DFT results

Ca2SrSe3 (P-3m1, No. 164)
functional: PBEsol+SOC
hole mass (harmonic mean over directions): 0.377 m_e